First-principles data

Ca2CrTaO6 (C2/m, monoclinic), Va_Cr^{0}, 40-atom cell, from the pure elements by PBEsol (remark: not the ground state) => defect formation energy 5.92 eV
La8GeSe4S3 (R-3m, rhombohedral), Ge_i^{0}, 32-atom cell, from the pure elements by PBEsol => defect formation energy 2.36 eV
YPdGa2 (Cmcm), neutral Pd-on-Y antisite, 32-atom cell, from the pure elements by SevenNet-0 (machine-learned potential) => defect formation energy 1.58 eV
NaAuO2 (P21/m, monoclinic), Au_i^{0}, 32-atom cell, from the pure elements by vdW-DF-C09 (remark: doubtful: it includes the strain energy of another functional's geometry) => defect formation energy 2.50 eV
PtNiCu6 (C2/m, monoclinic), Ni_Pt^{0}, 32-atom cell, from the pure elements by vdW-DF-C09 (remark: doubtful: it includes the strain energy of another functional's geometry) => defect formation energy 0.59 eV
TiNi4Au (F-43m, cubic), Ni_Ti^{0}, 24-atom cell, from the pure elements by PBEsol => defect formation energy 3.43 eV
Hf3TaFe4 (P4/mmm), neutral Hf vacancy (site 1 of 2), 32-atom cell, from the pure elements by r²SCAN (remark: doubtful) => defect formation energy 4.17 eV
TiHfCN (Pmm2, orthorhombic), Ti_Hf^{0} (next to 2 C and 4 N), 32-atom cell, from the pure elements by PBEsol => defect formation energy 0.21 eV
Hf2RuSi2 (P4/mbm, tetragonal), Va_Hf^{0}, 30-atom cell, from the pure elements by BLYP (remark: doubtful: it includes the strain energy of another functional's geometry) => defect formation energy 2.42 eV
Pd2P (P31m), neutral H interstitial, 27-atom cell, P-rich by r²SCAN => defect formation energy 0.64 eV
YMnCo<sub>4</sub> intermetallic (F-43m, no. 216), neutral Mn antisite on the Y site, supercell size: 24 atoms, reference: pure elements by r²SCAN => defect formation energy 0.36 eV
InAl3P4 (R3m, rhombohedral), Va_Al^{0} (site 1 of 3), 32-atom cell, from the pure elements by LAK (remark: doubtful: it includes the strain energy of another functional's geometry) => defect formation energy 5.31 eV
FeCo2Ga4 (I4/mmm, tetragonal), Fe_Ga^{0}, 28-atom cell, from the pure elements by BEEF-vdW (remark: doubtful: it includes the strain energy of another functional's geometry) => defect formation energy 0.38 eV
Co4PdSe8 (I-4m2, tetragonal), Va_Se^{0} (4-fold site), 26-atom cell, from the pure elements by HSE06 (remark: doubtful: it includes the strain energy of another functional's geometry) => defect formation energy 1.92 eV
NbPtGe (P21/m, monoclinic), Va_Pt^{0} (next to 4 Ge), 36-atom cell, from the pure elements by PBEsol => defect formation energy 1.16 eV
Hf2Se3Te (P2/m, monoclinic), Te_Se^{0} (site 3 of 3), 24-atom cell, from the pure elements by vdW-DF-cx (remark: doubtful: it includes the strain energy of another functional's geometry) => defect formation energy 0.79 eV